Calculated properties

Q: What does ωB97M-V//r2SCAN+rVV10 give for tricarbonyl(2,3-dimethylbutadiene)ruthenium adsorbed on amorphous Si2N2O with 1.7 NH2, 3.4 OH and 3.4 NH per nm² (coverage 0.85 per nm², intact) (remark: not checked against measurements; one small patch, and a learned potential made the glass; the surface is metastable, as it has a lower form)?
A: The adsorption energy (negative if bound) is -0.90 eV.

Q: What does r2SCAN+rVV10//rev-vdW-DF2 give for F-precovered Mo(110) (7.1 F per nm²) with adsorbed BH3 (1.12 nm² cell) (remark: the same calculation in rev-vdW-DF2 missed its lab check on clean surfaces; the layer rearranges into a higher form than its reference, and a lower one may exist)?
A: The adsorption energy E_ads (negative = bound) is -2.78 eV and the change in adsorption energy relative to the clean surface (positive = weaker binding) is 0.40 eV.

Task: estimate the r2SCAN+rVV10 result for trifluoroacetylacetone (enol) adsorbed on α-quartz SiO2(0001) with 9.7 geminal silanols per nm² (coverage 0.70 per nm², intact) (remark: this method missed its lab check).
Answer: adsorption energy (negative if bound) -0.67 eV

Task: estimate the ωB97M-V//r2SCAN+rVV10 result for HCOOH on amorphous Al2O3 with 7.2 OH/nm² (coverage 0.90 per nm², intact) (remark: not checked against measurements; one small patch, and a learned potential made the glass; the surface is metastable, as it has a lower form; at best metastable, as a reacted form is lower in r2SCAN+rVV10).
Answer: adsorption energy (negative if bound) -1.21 eV

Task: estimate the optB88-vdW//rev-vdW-DF2 result for PH3/Ru(0001) (remark: the same calculation in rev-vdW-DF2 missed its lab check; some starts fell apart, so it may be short-lived).
Answer: adsorption energy E_ads (negative = bound) -1.61 eV

Task: estimate the rev-vdW-DF2//r2SCAN+rVV10 result for BCl3 adsorbate on β-phase Si3N4(0001) with 6.0 F and 6.0 NH per nm² (coverage 0.67 per nm², intact) (remark: not checked against measurements).
Answer: adsorption energy (negative if bound) -0.32 eV

Q: What does HSE06-D3//r2SCAN+rVV10 give for O2 on amorphous HfO2 with 6.7 OH/nm² (coverage 0.84 per nm², intact) (remark: not checked against measurements; one small patch, and a learned potential made the glass)?
A: The adsorption energy (negative if bound) is -0.21 eV.

Task: estimate the vdW-DF2 result for atomic O adsorbed on bare RuAl(110) (coverage 1.00 per nm²) (remark: the same calculation in r2SCAN+rVV10 missed its lab check).
Answer: adsorption energy (negative if bound) -5.93 eV and E_ads (vs. ½ O2) -3.24 eV

Task: estimate the r2SCAN+rVV10 result for RuCpEt(CO)2 adsorbed on bare β-Mo2N(001) (coverage 0.69 per nm², intact) (remark: this method missed its lab check; partly dissociated, with a bond stretched by over 18%; the surface is metastable, as it has a lower form).
Answer: adsorption energy (negative if bound) -3.47 eV

Q: What does rev-vdW-DF2//r2SCAN+rVV10 give for TaCl5 adsorbed on H-terminated Si(110), with one H on each top Si atom (coverage 0.80 per nm², intact) (remark: not checked against measurements)?
A: The adsorption energy (negative if bound) is -0.44 eV.

Task: estimate the r2SCAN+rVV10//rev-vdW-DF2 result for Cu(hfac)2 adsorbed on Al-terminated θ-CuAl2(001) (hfac: hexafluoroacetylacetonate) (remark: the same calculation in rev-vdW-DF2 missed its lab check).
Answer: adsorption energy E_ads (negative = bound) -6.50 eV and formation energy w.r.t. Cu(s) + H2O(g) + CH4(g) + HF(g) + H2(g) 15.41 eV

Q: What does ωB97M-V//r2SCAN+rVV10 give for atomic Cl adsorbed on bare anatase TiO2(001) (coverage 0.78 per nm²) (remark: not checked against measurements; the real surface's reconstruction is left out; a bond of the surface opens)?
A: The adsorption energy (negative if bound) is -1.37 eV and the E_ads (vs. ½ Cl2) is -0.12 eV.

Q: What does r2SCAN+rVV10//rev-vdW-DF2 give for AlBr3/W(110) (remark: the same calculation in rev-vdW-DF2 missed its lab check; a pose with a barely broken bond is lower; some starts fell apart, so it may be short-lived)?
A: The adsorption energy E_ads (negative = bound) is -3.14 eV and the ΔEf (vs. Al(s), HBr(g), H2(g)) is -6.26 eV.

Q: What does r2SCAN+rVV10 give for benzene adsorbed on TiN(111), with a full layer of O in the places of the next N (coverage 1.08 per nm², intact) (remark: not checked against measurements; an idealized termination)?
A: The adsorption energy (negative if bound) is -0.53 eV.

Task: estimate the optB88-vdW//rev-vdW-DF2 result for CH3I/Ni(111) (remark: the same calculation in rev-vdW-DF2 missed its lab check).
Answer: adsorption energy E_ads (negative = bound) -0.96 eV and E_form (ref. CH4(g), HI(g), H2(g)) -0.33 eV

Task: estimate the RPBE//rev-vdW-DF2 result for CpH adsorbed on Al/Ni-terminated NiAl(110) precovered with 6.4 Al(CH3) per nm² (0.94 nm² cell) (remark: the same calculation in rev-vdW-DF2 missed its lab check on clean surfaces).
Answer: adsorption energy E_ads (negative = bound) 0.12 eV